Co4Zr6NaAs7 [#156] was studied in r²SCAN, where its ρ_calc equals 6.57 g/cm³, its decomposition energy ΔEd (compound minus competing phases) equals 23 meV/atom, its E_coh per atom equals 5.05 eV atom⁻¹ and its density of states at the Fermi level equals 0.17 per eV per atom.
Bi4RhNi [#14] was studied in r2SCAN+rVV10, where its ρ_calc equals 11.45 g/cm³, its decomposition energy ΔEd (compound minus competing phases) equals 17 meV/atom, its E_coh per atom equals 3.59 eV atom⁻¹ and its density of states at the Fermi level equals 0.38 per eV per atom.
K2MgSn [Cmcm] (no spin) was studied in r²SCAN, where its ρ_calc equals 2.46 g/cm³ and its E_coh per atom equals 1.90 eV atom⁻¹.
Within r²SCAN, LaAcCu4 [C2/m] is found to have a ρ_calc of 7.96 g/cm³, an E_coh per atom of 4.02 eV atom⁻¹ and a density of states at the Fermi level of 0.525 per eV per atom.
AlAs (aluminum arsenide) [#61] was studied in r²SCAN, where its ρ_calc equals 3.62 g/cm³, its decomposition energy ΔEd (compound minus competing phases) equals 44 meV/atom and its E_coh per atom equals 3.81 eV atom⁻¹. Measurements on AlAs (zincblende, F-43m) find a density of 3.76 g/cm³ and a cohesive energy of 179 kcal/mol, or 3.88 eV per atom.
Within r2SCAN+D4, LiSb4Te4 [#164] is found to have a ρ_calc of 6.15 g/cm³, a decomposition energy ΔEd (compound minus competing phases) of 31 meV/atom and a density of states at the Fermi level of 0.41 per eV per atom.
Within r2SCAN+U, Al3VO6 [C2] is found to have a ρ_calc of 3.84 g/cm³ and a decomposition energy ΔEd (compound minus competing phases) of 29 meV/atom.
Al6Zr6C9Sb2 [#166] was studied in r2SCAN+rVV10, where its ρ_calc equals 5.40 g/cm³, its decomposition energy ΔEd (compound minus competing phases) equals 31 meV/atom, its E_coh per atom equals 6.44 eV atom⁻¹ and its density of states at the Fermi level equals 0.11 per eV per atom.
Ac2CoSi [P-6m2] was studied in r2SCAN+rVV10, where its ρ_calc equals 7.55 g/cm³, its decomposition energy ΔEd (compound minus competing phases) equals 74 meV/atom, its E_coh per atom equals 4.71 eV atom⁻¹ and its density of states at the Fermi level equals 0.71 per eV per atom.
Within r2SCAN+U, Fe2GaV3O12 [Cmcm] is found to have a ρ_calc of 4.12 g/cm³ and a decomposition energy ΔEd (compound minus competing phases) of 6 meV/atom.
Within r²SCAN, Nb2InCS2 [#166] is found to have a ρ_calc of 5.82 g/cm³, a decomposition energy ΔEd (compound minus competing phases) of 1 meV/atom, an E_coh per atom of 5.71 eV atom⁻¹ and a density of states at the Fermi level of 0.31 per eV per atom.
rhombohedral germanium selenide [#160] was studied in r2SCAN+rVV10, where its ρ_calc equals 5.49 g/cm³, its decomposition energy ΔEd (compound minus competing phases) equals 54 meV/atom and its E_coh per atom equals 3.57 eV atom⁻¹. Measurements on GeSe (Pnma) find a cohesive energy of 642 kJ/mol (heats of formation). Measurements on GeSe (orthorhombic, Pnma) find a density of 5.52 g/cm³.
Al2BiO3F3 [#157] was studied in r2SCAN+rVV10, where its ρ_calc equals 5.53 g/cm³, its decomposition energy ΔEd (compound minus competing phases) equals 8 meV/atom and its E_coh per atom equals 5.43 eV atom⁻¹.
Within r2SCAN+U, NiGeB2O6 [#148] is found to have a ρ_calc of 4.82 g/cm³ and a decomposition energy ΔEd (compound minus competing phases) of -12 meV/atom.
Sn2Zn2SbAs3 [#5] was studied in r2SCAN+rVV10, where its ρ_calc equals 5.61 g/cm³, its decomposition energy ΔEd (compound minus competing phases) equals 14 meV/atom and its E_coh per atom equals 2.96 eV atom⁻¹.
Within r²SCAN, TaCu2AgTe2S2 [#35] is found to have a ρ_calc of 5.92 g/cm³, a decomposition energy ΔEd (compound minus competing phases) of 33 meV/atom and an E_coh per atom of 4.12 eV atom⁻¹.
Within r²SCAN, Ni6FeSi [#123] is found to have a ρ_calc of 8.50 g/cm³, a decomposition energy ΔEd (compound minus competing phases) of 20 meV/atom, an E_coh per atom of 4.92 eV atom⁻¹ and a density of states at the Fermi level of 0.63 per eV per atom.
Ni8H7 [#225] was studied in r²SCAN, where its ρ_calc equals 8.10 g/cm³, its decomposition energy ΔEd (compound minus competing phases) equals 16 meV/atom, its E_coh per atom equals 3.57 eV atom⁻¹ and its density of states at the Fermi level equals 0.39 per eV per atom.
Pb2GaTa4 [#139] was studied in r²SCAN, where its ρ_calc equals 13.26 g/cm³, its decomposition energy ΔEd (compound minus competing phases) equals 230 meV/atom, its E_coh per atom equals 5.66 eV atom⁻¹ and its density of states at the Fermi level equals 0.46 per eV per atom.
Within r²SCAN, SnTiBO3N [#143] is found to have a ρ_calc of 3.71 g/cm³, a decomposition energy ΔEd (compound minus competing phases) of 14 meV/atom and an E_coh per atom of 6.13 eV atom⁻¹.
Within r2SCAN+rVV10, In2Tl2SeS3 [#42] is found to have a ρ_calc of 6.49 g/cm³, a decomposition energy ΔEd (compound minus competing phases) of 26 meV/atom and an E_coh per atom of 3.40 eV atom⁻¹.
Sn4Au3Mn [#164] was studied in r²SCAN, where its ρ_calc equals 10.37 g/cm³, its decomposition energy ΔEd (compound minus competing phases) equals 34 meV/atom, its E_coh per atom equals 3.45 eV atom⁻¹ and its density of states at the Fermi level equals 0.35 per eV per atom.
Within r2SCAN+rVV10, Rb2K2PdTe2Cl2 [Cmmm] is found to have a ρ_calc of 4.04 g/cm³ and an E_coh per atom of 3.24 eV atom⁻¹.
Within r²SCAN, LiSrYMg3N4 [C2/m] is found to have a ρ_calc of 3.94 g/cm³, a decomposition energy ΔEd (compound minus competing phases) of 85 meV/atom and an E_coh per atom of 4.15 eV atom⁻¹.